formula & symmetry & case & functional & remark & result \\
\hline
monoclinic YScAu$_{2}$Ga$_{2}$ & C2/m & - & DFT (PBEsol) & - & near-Fermi-level density of states (DOS, window half-width ≈ 0.4 eV) 0.513 states/eV per atom \\
orthorhombic NbAu$_{2}$Ga & Cmmm & - & DFT-LDA & - & near-Fermi-level density of states (DOS, window half-width ≈ 0.4 eV) 0.554 states/eV per atom \\
tetragonal CaRhSn & P4/nmm & - & HISS & - & near-Fermi-level density of states (DOS, window half-width ≈ 0.4 eV) 0.435 states/eV per atom \\
cubic Ru$_{4}$Al$_{3}$Ge & Im$\bar{3}$m & - & vdW-DF3-opt1 & - & near-Fermi-level density of states (DOS, window half-width ≈ 0.4 eV) 0.634 states/eV per atom; maximum zone-centre vibrational frequency of the computational cell 357.2 1/cm; enthalpy of mixing ΔH$_{mix}$ from the Pm$\bar{3}$m end members RuAl and RuGe -37.58 meV per atom \\
Ta6C5 & C2/m & +2% biaxial strain in the (001) plane & r2SCAN meta-GGA & - & near-Fermi-level density of states (DOS, window half-width ≈ 0.4 eV) 0.313 states/eV per atom; strain energy 15.50 meV per atom; mean in-plane stress σ$_{∥}$ (positive = tensile) 10.04 GPa \\
monoclinic Ca$_{4}$SnAs$_{7}$ & Cm & - & DFT (PBEsol) & - & near-Fermi-level density of states (DOS, window half-width ≈ 0.4 eV) 0.246 states/eV per atom; G$_{H}$ 24.83 GPa; E$_{Hill}$ 63.70 GPa; maximum zone-centre vibrational frequency of the computational cell 239.3 1/cm; Hill-averaged Poisson ratio 0.283; longitudinal wave velocity of the polycrystalline aggregate 4.066 km/s \\
MgY3GaSi & I4/mmm & - & r2SCAN+D3(BJ)-ATM & - & near-Fermi-level density of states (DOS, window half-width ≈ 0.4 eV) 0.622 states/eV per atom; enthalpy of mixing ΔH$_{mix}$ from the P4/mmm end members MgY$_{3}$Ga$_{2}$ and MgY$_{3}$Si$_{2}$ 8.297 meV per atom \\
orthorhombic PtGe$_{2}$ & Pnnm & - & r2SCAN meta-GGA & - & near-Fermi-level density of states (DOS, window half-width ≈ 0.4 eV) 0.362 states/eV per atom \\
monoclinic K$_{3}$EuBi$_{2}$S$_{6}$ & C2/m & - & BEEF-vdW & - & near-Fermi-level density of states (DOS, window half-width ≈ 0.4 eV) 0.735 states/eV per atom; spin polarization P close to the Fermi level 71.20 %; max. atomic spin moment m$_{s}$ 6.284 μ_B \\
CdCu2O3 & Pmmn & - & r2SCAN meta-GGA & - & near-Fermi-level density of states (DOS, window half-width ≈ 0.4 eV) 0.285 states/eV per atom; maximum zone-centre vibrational frequency of the computational cell 577.0 1/cm \\
orthorhombic AuPd & Pmma & lattice fixed to that of AuAg & HSE06 hybrid DFT & - & near-Fermi-level density of states (DOS, window half-width ≈ 0.4 eV) 0.458 states/eV per atom \\
tetragonal FeRh$_{4}$ & I4/m & - & r2SCAN meta-GGA & not the ground state & near-Fermi-level density of states (DOS, window half-width ≈ 0.4 eV) 1.063 states/eV per atom; spin polarization P close to the Fermi level 9.81 %; maximum zone-centre vibrational frequency of the computational cell 232.3 1/cm; max. atomic spin moment m$_{s}$ 3.393 μ_B \\
tetragonal ordered Pt$_{4}$NiZn$_{0.5}$Hg$_{0.5}$ & I4/mmm & - & r2SCAN meta-GGA & - & near-Fermi-level density of states (DOS, window half-width ≈ 0.4 eV) 0.672 states/eV per atom; spin polarization P close to the Fermi level -23.88 %; max. atomic spin moment m$_{s}$ 1.077 μ_B \\
orthorhombic ScRh$_{5}$ & Cmmm & - & LAK & - & near-Fermi-level density of states (DOS, window half-width ≈ 0.4 eV) 1.075 states/eV per atom \\
Mo5WPt2 & C2/m & - & r2SCAN+SOC & - & near-Fermi-level density of states (DOS, window half-width ≈ 0.4 eV) 0.788 states/eV per atom \\
tetragonal Ti$_{2}$NiAl$_{8}$ & P4/mmm & lattice fixed to that of Zr$_{2}$NiAl$_{8}$ & optPBE-vdW & - & near-Fermi-level density of states (DOS, window half-width ≈ 0.4 eV) 0.525 states/eV per atom \\